{"formula": "tetragonal FeCuCa2O3S(100)", "sg": "P4/nmm", "case": "thickness t = 7.5 Å", "xc": "hybrid DFT (HSE06)", "remark": "doubtful", "electron affinity [eV]": 3.06}
{"formula": "NiV2O6", "sg": "C2/c", "case": "(001) surface, 8.0 Å film", "xc": "mBEEF", "electron affinity [eV]": 6.52}
{"formula": "tetragonal TaKN2(110)", "sg": "I-42d", "case": "thickness t = 8.2 Å", "xc": "DFT (r2SCAN)", "electron affinity [eV]": 2.38}
{"formula": "CdO", "case": "film with its surfaces parallel to the (10-10) planes, slab thickness of about 13 Å", "xc": "TASK", "electron affinity [eV]": 4.39}
{"formula": "orthorhombic Al2InNP2(100)", "sg": "Imm2", "case": "thickness t = 5.6 Å", "xc": "hybrid DFT (HSE06)", "electron affinity [eV]": 4.19}
{"formula": "MgYCuP2", "sg": "P3m1", "case": "(11-20) surface, 12.0 Å film", "xc": "DFT (r2SCAN)", "electron affinity [eV]": 3.11}
{"formula": "Ag2HgSiSe4", "sg": "I-42m", "case": "(100) surface, 5.8 Å film", "xc": "DFT (r2SCAN)", "electron affinity [eV]": 4.47}
{"formula": "monoclinic Al2InB2As5(010)", "sg": "Cm", "case": "thickness t = 5.6 Å", "xc": "BEEF-vdW", "electron affinity [eV]": 5.05}
{"formula": "tetragonal Ti2CaSrO6(100)", "sg": "I-42m", "case": "thickness t = 8.1 Å", "xc": "DFT-PBEsol", "electron affinity [eV]": 3.73}
{"formula": "Ba3SiI2", "sg": "Fddd", "case": "(010) surface, 3.5 Å film", "xc": "DFT (r2SCAN)", "electron affinity [eV]": 1.75}
{"formula": "orthorhombic YGe2NbO6(010)", "sg": "Amm2", "case": "thickness t = 9.3 Å", "xc": "DFT (LDA)", "electron affinity [eV]": 3.63}
{"formula": "monoclinic K2TeBr4I2(001)", "sg": "C2/m", "case": "thickness t = 19.3 Å", "xc": "GAM", "electron affinity [eV]": 3.78}
{"formula": "orthorhombic RbSb(001)", "sg": "P2_12_12_1", "case": "thickness t = 12.7 Å", "xc": "vdW-DF-cx", "electron affinity [eV]": 0.92}
{"formula": "orthorhombic ZnCd2SeTe2(100)", "sg": "Cmc2_1", "case": "thickness t = 6.6 Å", "xc": "hybrid DFT (HSE06)", "electron affinity [eV]": 3.55}
{"formula": "Y2CF2", "sg": "P-3m1", "case": "(11-20) surface, 9.1 Å film", "xc": "HSE03+SOC", "electron affinity [eV]": 1.74}
{"formula": "tetragonal ordered Mg0.6Hg0.4Se(100)", "sg": "I-4m2", "case": "thickness t = 4.3 Å", "xc": "DFT-PBEsol", "electron affinity [eV]": 4.05}